Computed values

vdW-DF-cx predicts that GeS2 in P21/c (remark: doubtful: it includes the strain energy of another functional's geometry) has a formation energy of -0.38 eV atom⁻¹. Experiment gives GeS2 (phase not stated) a formation enthalpy of -125.4 kJ/mol, or -0.4332 eV/atom (298 K).
DFT-PBEsol gives AlCoGe in Pnma, No. 62 a formation energy of -0.37 eV atom⁻¹.
DFT-HSE06 gives Ba2MgS2Se2Sr in Pm, No. 6 ((3,3) superlattice) a harmonic average of the effective mass of holes over crystal directions of 0.645 m_0.
DFT-PBEsol gives GeHfO3 in R3m, No. 160 a cell volume per atom of 13.8 A^3/atom.
TASK gives ordered In0.5Ga0.5P0.5As0.25Sb0.25 in C2, No. 5 ((1,1) superlattice) a harmonic average of the effective mass of holes over crystal directions of 0.167 m_0.
PET-MAD-S 1.6 (machine-learned potential) gives Pd2In3Ga in Pn-3m a cell volume per atom of 20.9 A^3/atom.
MS2 predicts that Sn2Sb2O4ICl in Amm2 has a harmonic average of the effective mass of holes over crystal directions of 1.728 m_0.
DFT (LDA) gives FeMoTa2 in P4/mmm, No. 123 a C13 of 163.3 GPa, a C33 of 446.0 GPa, a C44 of 63.11 GPa, a max. atomic spin moment m_s of 0.561 μ_B, a MAE per unit volume (positive for easy-axis anisotropy) of 0.395 MJ/m³ and a μ_orb of the most magnetic element of 0.031 μ_B.
DFT-r2SCAN gives CV2Zr in Cmcm, No. 63 a unit-cell parameter a of 3.175 Å, a b lattice parameter of 9.247 Å, a c of 7.006 Å, a ρ_calc of 6.623 g/cm3, an average nearest-neighbor distance of 2.281 Å and an average distance d_avg from Zr to the 15 nearest atoms of 2.867 Å.
MS1 gives Pt3Zn2 in R-3m, No. 166 a mean density of states in a window of roughly ±0.4 eV centred on E_F of 0.766 states/eV per atom.
DFT-PBEsol predicts that CsGdS2 in R-3m, No. 166 has a formation energy of -1.90 eV atom⁻¹.
PET-OMAD-S (machine-learned potential) predicts that ordered YZn0.5Mg0.5 in P4/mmm, No. 123 has a cell volume per atom of 24.1 A^3/atom.
vdW-DF-cx predicts that YLuCr2O8 in I-4m2 (1 + 1 superlattice) has a mean density of states in a window of roughly ±0.4 eV centred on E_F of 0.407 states/eV per atom, a spin polarisation of the electronic states near the Fermi level of 92.48 % and a max. atomic spin moment m_s of 0.858 μ_B.
SG4 predicts that HfTiN in P2/m has a theoretical energy gap of 0.00 eV.
LDA (VWN) predicts that InK2O4Sc in P-3m1, No. 164 ((1,1) superlattice) has a theoretical energy gap of 2.63 eV.
DFT-PBEsol predicts that BaZn2Bi2 in I4/mmm has a cell volume per atom of 27.4 A^3/atom.
DFT-HSE06 gives BaSrMg2Co2Ga4 in P4/mmm (2 + 2 superlattice) a theoretical energy gap of 0.00 eV.
DFT-PBEsol gives Cu2Sn in Pnma, No. 62 a mean density of states in a window of roughly ±0.4 eV centred on E_F of 0.307 states/eV per atom.
DFT-HSE06 gives ordered Na2Si0.5Ge0.5O3 in Cm, No. 8 ((2,2) superlattice) a cell volume per atom of 13.4 A^3/atom.
DFT-r2SCAN gives ordered Cd0.5Hg0.5SnSe in Pmma, No. 51 ((2,2) superlattice) a formation energy of -0.23 eV atom⁻¹.
r²SCAN+rVV10 predicts that InAlPSb in P-4m2 has a theoretical energy gap of 0.64 eV.
HSE12s gives ordered FrZn0.5Cd0.5As in P-6m2, No. 187 ((1,1) superlattice) a Voigt–Reuss–Hill shear modulus of 16.72 GPa, a Young's modulus E in the Hill approximation of 41.86 GPa, a C11 of 70.48 GPa, a C12 of 28.54 GPa, a C13 of 6.87 GPa and a C33 of 42.68 GPa.
DFT-PBEsol predicts that AuGeSiTi in P4/nmm, No. 129 has a formation energy of -0.33 eV atom⁻¹.
SevenNet-0 (machine-learned potential) gives FeIr3 in Pm-3m (remark: not the ground state) a cell volume per atom of 13.8 A^3/atom.